C3H7PO2 (space group P-1), pressure: 4 GPa by rVV10 -> calculated min. direct gap 3.717 eV
Sr2SiGeH12 (space group R-3m), -1.2% (0001) biaxial strain by DFT (r2SCAN) -> calculated min. direct gap 2.857 eV
CdMgRb2F6 (space group Fm-3m) by DFT-LDA -> calculated min. direct gap 4.913 eV
3R-WS2, ε_[1-100] = +0.5%, uniaxial by M06-2X -> calculated min. direct gap 4.242 eV [measured: unstrained WS2 (3R, R3m): smallest direct gap = 2.06 eV (77 K, A exciton transition energy, exciton binding not added)]
La3CuSnSe7 (space group P63), -1% biaxial strain in the (0001) plane by PBEsol0 -> calculated min. direct gap 2.946 eV
Ga5In2P7 (space group R3m) by hybrid DFT (HSE06) -> calculated min. direct gap 1.772 eV
C8H12O4 (space group P-1), pressure: 6 GPa by r2SCAN+D3(BJ)-ATM -> calculated min. direct gap 3.537 eV
tetragonal BiOBr (space group P4/nmm) by PBEsol+D3(BJ) -> calculated min. direct gap 2.417 eV [measured: smallest direct gap = 3.0 eV (293 K, optical absorption)]
Ti2Al2O7 (space group C2/c), ε_[001] = +1.5%, uniaxial by hybrid DFT (HSE06) -> calculated min. direct gap 5.470 eV
Cu3As (space group Pm-3m) by hybrid DFT (HSE06) -> calculated min. direct gap 1.716 eV
TiLi2F6 (space group P42/mnm), pressure: 6 GPa by GLLB-SC -> calculated min. direct gap 7.726 eV
SnBaF6 (space group Fm-3m), +1.6% biaxial strain in (111), no Poisson relaxation by hybrid DFT (HSE06) -> calculated min. direct gap 7.998 eV, E_strain 2.397 meV atom⁻¹, average in-plane stress (σ_xx + σ_yy)/2 (tensile > 0) 1.315 GPa
ZnBe2BaB2O6F2 (space group P-3) by DD-r2SCANH -> calculated min. direct gap 9.372 eV
GeBi2Sb2Te7 (space group P3m1) by PBE0@PBE -> calculated min. direct gap 1.176 eV
C4H12F4O2S2Sn2 (space group P-1) by HSE06+D3 -> calculated min. direct gap 5.463 eV
Ga4Se3S (space group P63mc), -2.4% uniaxial strain along [1-100] by rev-vdW-DF2 -> calculated min. direct gap 1.008 eV
AlInB2N4 (space group I-42m) by DFT-LDA -> calculated min. direct gap 2.918 eV
CS2 (space group P42/mnm), pressure: 0.5 GPa by PBEsol+D3(BJ) -> calculated min. direct gap 2.465 eV
HCl (space group Pnma) by SCAN -> calculated min. direct gap 6.422 eV
AgC4N3 (space group Ima2), -0.8% (010) biaxial strain by TASK -> calculated min. direct gap 4.039 eV
Ca2AlSbO6 (space group Fm-3m) by PBE0@PBE -> calculated min. direct gap 5.300 eV
Pb3Te2Br2 (space group C2/m), +1.5% (001) biaxial strain by hybrid DFT (HSE06) -> calculated min. direct gap 1.591 eV, median energy of optical transitions 3.536 eV
MgGeF6 (space group P-31c) by DFT-LDA -> calculated min. direct gap 5.806 eV
beta-KrF2 (space group P42/mnm) by HSE06+D3(BJ) -> calculated min. direct gap 5.125 eV
CBr3F (space group Pnma), pressure: 6 GPa by TASK -> calculated min. direct gap 4.036 eV
Bi2Ge2S7 (space group C2/m) by WC -> calculated min. direct gap 0.572 eV
Ag6Si2O7 (space group P2/c) by hybrid DFT (HSE06) -> calculated min. direct gap 1.698 eV
Zn2TlI5 (space group C2), using the CsZn2I5 cell parameters by hybrid DFT (HSE06) -> calculated min. direct gap 4.064 eV
PbTl2Br4 (space group C2/m) by GLLB-SC -> calculated min. direct gap 3.986 eV
Bi2S3 (space group Pccn), +0.8% (001) biaxial strain by DFT (r2SCAN) -> calculated min. direct gap 2.011 eV [measured: Bi2S3 (Pnma): smallest direct gap = 1.7 eV (electrodeposited film)]
Ba2Lu2O5 (space group P4/mmm), at 20 GPa by DD-r2SCANH -> calculated min. direct gap 4.396 eV
HgMgS2 (space group P3m1) by DD-r2SCANH -> calculated min. direct gap 2.157 eV